First-principles data

## Mo3Co3Cu (R3m), at 12 GPa
EAM (force field) results
volume: 13 Å3/atom

## rhombohedral Mo2Zr2C3 (R-3m)
r²SCAN results
volume: 13 Å3/atom